Compound & Space group & System & Functional & Remark & top zone-centre optical mode [cm⁻¹] \\
\hline
NiWMoAl & F$\bar{4}$3m, cubic & - & EAM (force field) & without LO-TO splitting & 280 \\
GaAlN2 & P3m1 & -2% biaxial strain in the (0001) plane & PBEsol & without LO-TO splitting & 718 \\
ordered HgTe$_{0.75}$Se$_{0.25}$ & P$\bar{4}$3m, cubic & - & LDA & without LO-TO splitting & 158 \\
Ir$_2$PdNiSi$_4$ & Pm, monoclinic & - & SevenNet-0 (machine-learned potential) & doubtful: it relaxed to a cell whose proportions differ from the given one's by over 8%; without LO-TO splitting & 380 \\
ordered Ga$_{0.75}$Al$_{0.25}$P$_{0.25}$As$_{0.75}$ & Pm, monoclinic & - & GFN1-xTB (tight binding) & without LO-TO splitting & 379 \\
Pt3CoSi4 & Pm & - & PET-OMat-S (machine-learned potential) & without LO-TO splitting & 442 \\
Si$_3$Ge$_2$Sn & Imm2, orthorhombic & - & PBEsol & without LO-TO splitting & 453 \\
ZrTaF6 & Fm-3m & - & SevenNet-0 (machine-learned potential) & without LO-TO splitting & 422 \\
Al$_3$PAsSb & P3m1, trigonal & - & PET-OMat-S (machine-learned potential) & without LO-TO splitting & 409 \\
Bi2SSeTe & - & sheet & PBE+D3(BJ) & without LO-TO splitting & 232 \\
1T-hafnium diselenide & - & - & PBE+D3(BJ) & without LO-TO splitting & 219 \\
ordered CuIn$_{0.5}$Al$_{0.5}$S$_2$ & P$\bar{3}$m1, trigonal & - & LDA+U & without LO-TO splitting & 466 \\